First-principles data

r2SCAN run on Al substituting for Si at the coincidence interface of Si-terminated NiSi2(111) with N-terminated TiN(111), substituting for Si 1.2 Å from the interface plane, one solute atom per 0.88 nm², matched at 7:12 surface cells, rotated by 10.9°, TiN strained by -2.8% and -2.8% (remark: not checked against measurements; an idealized interface, with no sites tried inside the TiN) finished: segregation energy relative to a substitutional site in bulk NiSi2 (negative = favorable segregation) = 0.41 eV